Ag4Cu3Al [R3m], In substituting for Ag (site 1 of 4), 1 in 16 by r²SCAN+SOC => average DOS within approximately ±0.4 eV of the Fermi level 0.272 states/eV per atom
Fe3GaAl2(101) [P4/mmm, #123], 10.8 Å thick by PBEsol => E_surf 2.32 J/m^2
BeCdHg3S5 [P1, #1] by r2SCAN => directionally averaged hole effective mass (harmonic mean) 0.299 m_0, energy of mixing ΔE_mix (reference states: BeCd4S5 and BeHg4S5, both in space group I-4) 0.228 meV per atom
ordered Ba5As0.5P2.5 [Amm2, #38] by PET-MAD-S 1.6 (machine-learned potential) => enthalpy of formation -1.19 eV atom⁻¹
Cs6RbKAu4P4 [Cm, #8] by PBEsol => enthalpy of formation -0.46 eV atom⁻¹
cobalt monoboride(110) [I4_1/amd, #141], 6.2 Å thick by r2SCAN => E_vac − EF 5.30 eV
Au13Cu3 [Amm2, #38], neutral gold vacancy defect (VAu) (site 6 of 7), 32-atom simulation cell by r²SCAN+SOC => average DOS within approximately ±0.4 eV of the Fermi level 0.283 states/eV per atom
Mo2ReS5Te [Cm, #8] by rVV10 => V/N 20.0 Å3/atom